DFT results

With r2SCAN, we obtain for an O atom (bonded to 1 In, 1 Ga and 1 Zn; 1.62 Å from the defect) at interstitial H (charge -1; as a hydroxyl; nearest metals Ga at 2.3 Å, Zn at 2.6 Å, In at 2.8 Å, In at 2.8 Å and Zn at 2.9 Å) in reduced-density amorphous InGaZnO4 (ρ = 5.53 g cm⁻³) (remark: not checked against measurements; a learned potential made the glass; it may ionize in a larger cell; metals trap two of the electrons, and in HSE06 such forms are almost never as stable as charge +1; includes a lasting rearrangement of the glass; without the cell's charged background, about 0.2 eV higher per unit of positive charge; with the core hole its sign may differ) an initial-state O 1s core-level binding energy shift relative to the O average in the defect-free film of -0.17 eV and an initial-state oxygen 1s core-electron binding energy minus that of the same atom without the defect of 0.12 eV.